{"compound": "TiNbAu", "space_group": "P4/nmm", "system": "uniaxially strained by +1.6% along [100]", "method": "MACE-MPA-0 (machine-learned potential)", "remark": "without LO-TO splitting", "top zone-centre optical mode [cm-1]": 226}
{"compound": "Sn4SiGe5", "space_group": "R3m", "system": "at 0.5 GPa", "method": "GGA-PBEsol", "D(E) averaged from about 0.2 eV below to about 0.2 eV above EF [states/eV per atom]": 0.116}
{"compound": "Zr2ZnIn", "space_group": "Pmmm", "method": "r²SCAN", "lattice parameter along the a axis [angstrom]": 3.131, "b-axis length [angstrom]": 4.133, "c-axis length [angstrom]": 6.236, "mass density [g/cm3]": 7.462, "⟨dNN⟩ [angstrom]": 3.001}
{"compound": "CaIn4BiSb", "space_group": "Cm", "method": "HSE", "remark": "doubtful: it relaxed to a cell whose proportions differ from the given one's by over 8%", "theoretical energy band gap [eV]": 0.0}
{"compound": "LaCuZn2", "space_group": "R3m", "method": "GGA-PBEsol", "D(E) averaged from about 0.2 eV below to about 0.2 eV above EF [states/eV per atom]": 0.730, "mean Fermi speed [10⁵ m/s]": 3.982, "GH [GPa]": 24.94, "Hill Young's modulus EH [GPa]": 67.14, "elastic stiffness coefficient c11 [GPa]": 129.7, "elastic stiffness coefficient c12 [GPa]": 56.73}
{"compound": "Mg6Ga2N", "space_group": "Fm-3m", "method": "r²SCAN", "V/N [Å^3/atom]": 18}
{"compound": "TiNbSb", "space_group": "I4mm", "method": "RPA@r2SCAN", "formation enthalpy [eV atom⁻¹]": -0.4}
{"compound": "W3Zn2CdMg6", "space_group": "Fmmm", "method": "AM05", "D(E) averaged from about 0.4 eV below to about 0.4 eV above EF [states/eV per atom]": 0.819}
{"compound": "Ca5NbO6", "space_group": "C2/m", "method": "GGA-PBEsol", "remark": "doubtful: a missing or small moment may come from starting with too little spin, or none", "D(E) averaged from about 0.4 eV below to about 0.4 eV above EF [states/eV per atom]": 0.474}
{"compound": "Lu3Sb2S", "space_group": "P-3m1", "method": "HSE", "formation enthalpy [eV atom⁻¹]": -1.4}
{"compound": "RbKNaAs", "space_group": "P63mc", "method": "BLYP", "GH [GPa]": 6.33, "Hill Young's modulus EH [GPa]": 15.80, "elastic stiffness coefficient c11 [GPa]": 25.80, "elastic stiffness coefficient c12 [GPa]": 10.76, "elastic stiffness coefficient c13 [GPa]": 7.41, "elastic stiffness coefficient c33 [GPa]": 8.55}
{"compound": "InB3As2Sb2", "space_group": "C2", "method": "HSE", "formation enthalpy [eV atom⁻¹]": 0.3}
{"compound": "AgCu2SbTe4", "space_group": "I-42m", "method": "M11-L", "remark": "doubtful: the gap is so narrow that the bands may be crossed or inverted", "theoretical min. direct gap [eV]": 0.183}
{"compound": "tetragonal rutile SnO2", "system": "ε_biax = -1.2% in the (100) plane", "method": "GGA-PBEsol", "lowest optical phonon frequency at Γ (imaginary shown as negative) [cm-1]": 99.02}
{"compound": "NaBaP", "space_group": "P-62m", "method": "GW (G₀W₀@PBEsol)", "theoretical min. direct gap [eV]": 1.517}
{"compound": "ordered GaSe0.25S0.75", "space_group": "Cm", "method": "HSE06+D3(BJ)", "incompressibility [GPa]": 40}